HSE run on ordered GaP0.2Sb0.8 [No. 44], (100) slab, 8.5 Å film finished: IP = 5.1 eV
HSE run on O4Sr5 [No. 87], substitutional tungsten on the strontium site (5-fold site), 1 in 20 (remark: doubtful: it includes the strain energy of another functional's geometry) finished: energy of substitution = 5.9 eV